Computed values

* InGaS2 (space group C2/c), (100) surface, 11.7 Å film: HISS ionization potential 5.5 eV
* orthorhombic Hg2S3Zn (100) (space group Cmc21, No. 36), 18.1 Å film: r2SCAN+D3(BJ) ionization potential 5.9 eV
* tetragonal AsBe2PSr (100) (space group I4mm, No. 107), 7.4 Å film: LDA (remark: doubtful: the cells may differ in a second way, such as a distortion that only some of them made, so their differences needn't come from the stated change) ionization potential 4.6 eV
* monoclinic In2Sb4Se4Te5 (space group Cm, No. 8), atomically thin sheet, 2 layers: optB86b-vdW ionization potential 5.2 eV
* orthorhombic Co2NbSb2Sc (010) (space group Pmn21, No. 31), 8.4 Å film: r2SCAN ionization potential 4.4 eV
* tetragonal Mg2Se5Zn3 (100) (space group I-4m2, No. 119), 6.1 Å film: HSE06 ionization potential 6.2 eV
* Hf2S4Se2Zr, neutral Zr-site vacancy in a sheet, 36-atom cell: N12-SX (remark: doubtful) ionization potential 6.7 eV
* rhombohedral O6SbSr2Y (11-20) (space group R-3, No. 148), 5.9 Å film: PBEsol ionization potential 5.5 eV
* trigonal MgPbS3Sn (11-20) (space group P3m1, No. 156), 9.9 Å film: HSE06 ionization potential 4.5 eV
* AlGa4N2P3, (11-20) slab, about 7 Å thick (on the ordered crystal's own axes), with Sb for the outermost P: PBEsol ionization potential 5.1 eV
* orthorhombic BaO3Sn2 (001) (space group Imma, No. 74), 5.1 Å film: optPBE-vdW ionization potential 4.4 eV
* tetragonal BeCdSe2 (110) (space group I-42d, No. 122), 8.0 Å film: HSEsol ionization potential 6.5 eV
* orthorhombic O2Sr (100) (space group Immm, No. 71), 14.7 Å film: HSE06 ionization potential 4.2 eV
* orthorhombic BaCaSn (001) (space group Pnma, No. 62), 14.3 Å film: PBEsol+D3(BJ) ionization potential 1.5 eV
* monoclinic BGaNP (space group C2/m, No. 12), atomically thin sheet, 5 layers: r2SCAN+D3(BJ)-ATM ionization potential 5.5 eV
* tetragonal Al2BaS4 (100) (space group I422, No. 97), 11.5 Å film: PBEsol+D3(BJ) ionization potential 6.1 eV
* tetragonal FOV (100) (space group P41212, No. 92), 9.2 Å film: r2SCAN+D3(BJ) ionization potential 5.4 eV
* tetragonal FMg2N (001) (space group I41/amd, No. 141), 5.0 Å film: PBEsol ionization potential 4.0 eV
* InGa4As2Sb3 (space group R3m), (11-20) surface, 8.5 Å film: LDA ionization potential 4.8 eV
* tetragonal AgBa2O6Sb (100) (space group I4/m, No. 87), 5.6 Å film: PBEsol ionization potential 5.3 eV
* hexagonal AsCuSr (11-20) (space group P63/mmc, No. 194), 8.4 Å film: r2SCAN+SOC ionization potential 3.5 eV
* Zn5STe4 (space group Imm2), (100) surface, 8.4 Å film: HSE06 ionization potential 5.9 eV
* monoclinic AsP3 (space group Pm, No. 6), atomically thin sheet, 2 layers: r2SCAN+D3(BJ) (remark: doubtful) ionization potential 5.5 eV
* monoclinic In2O7V2 (110) (space group C2/m, No. 12), 15.4 Å film: vdW-DF-cx ionization potential 5.6 eV